B2CoW2 (No. 127) | r2SCAN | net magnetic moment μ: 0.00 μB/atom
F6FeLiRb2 (No. 123) | HSE06 | band gap narrowing due to parallel spin alignment (HSE06): 0.27 eV | HSE06 band gap E_g for ferromagnetic ordering: 4.19 eV
Ca2F4Sb (No. 166) | r2SCAN | ρ: 3.85 g/cm^3 | signed distance to the hull of all other phases (positive above): 43 meV per atom | cohesive energy: 5.06 eV atom⁻¹
In2K3Pt4 (No. 15) | r2SCAN | E_f: -0.33 eV atom⁻¹